Simulation summary

| Crystal | Symmetry | Functional | Reflectance dip wavelength [nm] | Reflectance at the dip minimum [%] |
|---|---|---|---|---|
| Sc3RhN | Cmcm | r2SCAN | 520 | 35 |
| Sc4Co3Zn | P4/mmm | r2SCAN | 720 | 42 |
| hexagonal BiRuLa3 | P63/mmc | r²SCAN+rVV10 | 480 | 48 |
| trigonal AuRh3Zr2 | P-3m1 | r2SCAN | 440 | 48 |